First-principles data

According to r²SCAN+U+rVV10, SrVI4 (space group C2/m) has a depth of the monolayer conduction band minimum below the vacuum level of 3.25 eV, a M$_{tot}$ (monolayer) of 3 μB per formula unit, a geometric thickness of one layer (without vdW radii) of 3.58 Å, an interlayer distance in the bulk crystal of 6.81 Å and a shortest interlayer contact distance d$_{min}$ of 4.23 Å. According to r²SCAN+rVV10, ZnSbO$_{2}$Br (space group P2$_{1}$/m) has a depth of the monolayer conduction band minimum below the vacuum level of 3.77 eV, a geometric thickness of one layer (without vdW radii) of 6.03 Å, an interlayer distance in the bulk crystal of 6.64 Å and a shortest interlayer contact distance d$_{min}$ of 3.39 Å.